DFT results

At the PBE0-1/3 level, CsAlTe2 [C2/c, monoclinic] shows a theoretical largest gap near E_F of 4.046 eV and a theoretical E_LUMO − E_HOMO of 4.046 eV. According to HSE06, HfMoO4 [I41/amd] has an average volume per atom of 10.3 Å^3/atom. At the HSE06 level, ZnSiO3 (zinc metasilicate) [R3c, rhombohedral] shows a theoretical bandgap energy of 5.85 eV. At the PBEsol level, AlIn4NAs3Sb [Cm, monoclinic] (remark: doubtful: the cell and its end members may not have kept one structure) shows a ΔE_mix vs. Cm Al5NAs3Sb and Cm In5NAs3Sb of 27.32 meV per atom. At the r2SCAN level, Ta_V in L10 VIr (1 in 16) shows a density of states within about 0.4 eV of the Fermi energy of 0.974 states/eV per atom. At the r2SCAN level, a (010)-oriented Sc3Rh surface [Pnma, orthorhombic] (12.6 Å film) shows a nearest-neighbor distance averaged over all atoms of 2.595 Å, a vertical distance between the film's topmost and bottommost nuclei of 11.49 Å and a minimum nearest-neighbour distance of 2.535 Å. At the PBEsol level, Sr2TiPtO6 [I4/m, tetragonal] shows a theoretical bandgap energy of 1.02 eV. At the HSE06 level, Pb_Ge in GeF2 (germanium(II) fluoride) [P2_12_12_1, orthorhombic] (1 in 8) (remark: doubtful: it includes the strain energy of another functional's geometry) shows a ΔE_sub of -1.09 eV.